Calculated properties

Q: What does r2SCAN meta-GGA give for CaY2Ga9 in P4/mmm?
A: The mean interband ε2 from 800 to 2500 nm is 41.